KNaTi2O5 (space group Cmme, No. 67); r2SCAN; ΔHf -2.8 eV/atom
ZrZnGe (space group P4/nmm), no spin; r2SCAN; ΔHf -0.5 eV/atom
Ba2AuO2Cl (space group R-3m, No. 166); r2SCAN+rVV10; ΔHf -2.3 eV/atom
LaPtAu (space group Pnma, No. 62); r2SCAN+rVV10; ΔHf -1.0 eV/atom
BaUIr2 (space group R-3m); HSE06; ΔHf -0.5 eV/atom
Rh4B3 (space group Pnma); r2SCAN; ΔHf -0.2 eV/atom
Cs4KInTe4 (space group I-4, No. 82); r2SCAN+rVV10; ΔHf -1.1 eV/atom
KTlTe2 (space group I4/mcm); HSE06; ΔHf -0.6 eV/atom
spinel MnIn2O4; r2SCAN+U; ΔHf -2.0 eV/atom
trivanadium heptoxide (V3O7) (space group I-4, No. 82); PBE; ΔHf -2.3 eV/atom [experiment: V3O7 (C2/c): formation enthalpy -2327.9 kJ/mol (298 K)]
LaRh3B2 (space group P6/mmm, No. 191), no spin; r2SCAN; ΔHf -0.7 eV/atom
lithium chromium oxide (LiCrO2) (space group Cmc2_1, No. 36); r2SCAN+U; ΔHf -2.4 eV/atom
ScThN3 (space group P4/mbm, No. 127); r2SCAN; ΔHf -1.5 eV/atom
Tl2NiF6 (space group Fm-3m, No. 225); r2SCAN; ΔHf -2.0 eV/atom
potassium chlorate(VII) (KClO4) (space group P2_1/m, No. 11); r2SCAN; ΔHf -0.7 eV/atom [experiment: KClO4 (Pnma): formation enthalpy -0.74753 eV/atom (298 K)]
SrCd2 (space group Imma, No. 74); r2SCAN; ΔHf -0.4 eV/atom